DFT (PBE) gives B-Nb₂O₅ (C2/c) ([010] axis strained uniaxially by -1%) a hole mass (harmonic mean over directions) of 3.464 m_e, an energy relative to the unstrained cell of 0.643 meV/atom and a uniaxial stress, positive in tension of -1.443 GPa.

PBEsol+D3(BJ) gives SnZn₂GeO₆ (R3) ([0001] axis strained uniaxially by +1.5%) (remark: doubtful) a hole mass (harmonic mean over directions) of 2.246 m_e.